At the PBEsol level, TaPtAl (F-43m) shows an elastic constant C44 of 100.6 GPa, a polycrystalline Poisson's ratio ν (Hill average) of 0.306, a longitudinal sound velocity v_l (polycrystalline) of 4.940 km/s, a transverse acoustic velocity v_T in polycrystalline form of 2.609 km/s and a Debye temperature derived from elastic moduli of 330.7 K.
According to PET-OMat-S (machine-learned potential), Sc4SnBiN2 (P-6m2, #187) has an elastic constant C44 of 49.22 GPa, a polycrystalline Poisson's ratio ν (Hill average) of 0.266, a longitudinal sound velocity v_l (polycrystalline) of 5.288 km/s, a transverse acoustic velocity v_T in polycrystalline form of 2.988 km/s and a Debye temperature derived from elastic moduli of 380.4 K.
According to EAM (force field), Co2Pd2Ni (R3m, #160) has an elastic constant C44 of 50.12 GPa, a polycrystalline Poisson's ratio ν (Hill average) of 0.349, a longitudinal sound velocity v_l (polycrystalline) of 4.933 km/s, a transverse acoustic velocity v_T in polycrystalline form of 2.374 km/s and a Debye temperature derived from elastic moduli of 339.6 K.
According to PET-OMAD-S (machine-learned potential), BaPd2InAl (P4/nmm) has an elastic constant C44 of 19.85 GPa, a polycrystalline Poisson's ratio ν (Hill average) of 0.386, a longitudinal sound velocity v_l (polycrystalline) of 3.619 km/s, a transverse acoustic velocity v_T in polycrystalline form of 1.560 km/s and a Debye temperature derived from elastic moduli of 186.9 K.
According to SevenNet-0 (machine-learned potential), V4AuC2S (P-6m2, #187) has an elastic constant C44 of 69.05 GPa, a polycrystalline Poisson's ratio ν (Hill average) of 0.360, a longitudinal sound velocity v_l (polycrystalline) of 5.880 km/s, a transverse acoustic velocity v_T in polycrystalline form of 2.748 km/s and a Debye temperature derived from elastic moduli of 402.2 K.
At the MACE-MPA-0 (machine-learned potential) level, CrFePd6 (P4/mmm, #123) shows an elastic constant C44 of 106.7 GPa, a largest normal-mode wavenumber at the simulation cell's Brillouin-zone center of 204.8 cm^-1, a polycrystalline Poisson's ratio ν (Hill average) of 0.299, a longitudinal sound velocity v_l (polycrystalline) of 5.048 km/s, a transverse acoustic velocity v_T in polycrystalline form of 2.703 km/s and a Debye temperature derived from elastic moduli of 364.6 K.
At the PET-OMat-S (machine-learned potential) level, Sc3Zn2In (P4/mmm, #123) shows an elastic constant C44 of 64.46 GPa, a polycrystalline Poisson's ratio ν (Hill average) of 0.275, a longitudinal sound velocity v_l (polycrystalline) of 4.809 km/s, a transverse acoustic velocity v_T in polycrystalline form of 2.679 km/s and a Debye temperature derived from elastic moduli of 326.7 K.
At the PBEsol level, Cs2MgMnF6 (P4/mmm, #123) shows an elastic constant C44 of 41.37 GPa, a largest normal-mode wavenumber at the simulation cell's Brillouin-zone center of 386.8 cm^-1, a maximum local spin moment of 4.564 μB, a polycrystalline Poisson's ratio ν (Hill average) of 0.283, a longitudinal sound velocity v_l (polycrystalline) of 4.856 km/s and a transverse acoustic velocity v_T in polycrystalline form of 2.671 km/s.
At the MACE-MPA-0 (machine-learned potential) level, Sc6RuCo (I4/mmm, #139) shows an elastic constant C44 of 37.34 GPa, a polycrystalline Poisson's ratio ν (Hill average) of 0.275, a longitudinal sound velocity v_l (polycrystalline) of 4.749 km/s, a transverse acoustic velocity v_T in polycrystalline form of 2.645 km/s and a Debye temperature derived from elastic moduli of 319.9 K.
According to EAM (force field), FeCo4 (P-3m1, #164) has an elastic constant C44 of 56.54 GPa, a polycrystalline Poisson's ratio ν (Hill average) of 0.354, a longitudinal sound velocity v_l (polycrystalline) of 5.368 km/s, a transverse acoustic velocity v_T in polycrystalline form of 2.549 km/s and a Debye temperature derived from elastic moduli of 381.8 K.
At the MACE-MPA-0 (machine-learned potential) level, Hf3Pt2Ag3 (P-62m, #189) shows an elastic constant C44 of 43.64 GPa, a largest normal-mode wavenumber at the simulation cell's Brillouin-zone center of 148.5 cm^-1, a polycrystalline Poisson's ratio ν (Hill average) of 0.348, a longitudinal sound velocity v_l (polycrystalline) of 3.554 km/s, a transverse acoustic velocity v_T in polycrystalline form of 1.715 km/s and a Debye temperature derived from elastic moduli of 214.1 K.
According to SevenNet-l3i5 (machine-learned potential), Ru2IrCo (P-6m2, #187) has an elastic constant C44 of 74.23 GPa, a polycrystalline Poisson's ratio ν (Hill average) of 0.357, a longitudinal sound velocity v_l (polycrystalline) of 5.091 km/s, a transverse acoustic velocity v_T in polycrystalline form of 2.399 km/s and a Debye temperature derived from elastic moduli of 337.1 K.
According to PET-OMat-S (machine-learned potential), Ba2HfS2Se2 (I4/mmm, #139) has an elastic constant C44 of 18.06 GPa, a polycrystalline Poisson's ratio ν (Hill average) of 0.279, a longitudinal sound velocity v_l (polycrystalline) of 4.015 km/s, a transverse acoustic velocity v_T in polycrystalline form of 2.222 km/s and a Debye temperature derived from elastic moduli of 239.1 K.
According to SevenNet-l3i5 (machine-learned potential), ZrCr3Mo3P4 (P-6m2) has an elastic constant C44 of 86.68 GPa, a largest normal-mode wavenumber at the simulation cell's Brillouin-zone center of 404.9 cm^-1, an alloy formation enthalpy from the P-6m2 parent compounds ZrCr6P4 and ZrMo6P4 of 31.43 meV per atom, a polycrystalline Poisson's ratio ν (Hill average) of 0.362, a longitudinal sound velocity v_l (polycrystalline) of 6.437 km/s and a transverse acoustic velocity v_T in polycrystalline form of 2.989 km/s.
At the PET-OMat-S (machine-learned potential) level, Fe3Ga2 (R-3m, #166) shows an elastic constant C44 of 41.02 GPa, a polycrystalline Poisson's ratio ν (Hill average) of 0.331, a longitudinal sound velocity v_l (polycrystalline) of 4.658 km/s, a transverse acoustic velocity v_T in polycrystalline form of 2.342 km/s and a Debye temperature derived from elastic moduli of 335.6 K.
At the SevenNet-0 (machine-learned potential) level, Cd4HgO5 (I4/m) shows an elastic constant C44 of 42.47 GPa, a polycrystalline Poisson's ratio ν (Hill average) of 0.368, a longitudinal sound velocity v_l (polycrystalline) of 4.521 km/s, a transverse acoustic velocity v_T in polycrystalline form of 2.063 km/s and a Debye temperature derived from elastic moduli of 287.6 K.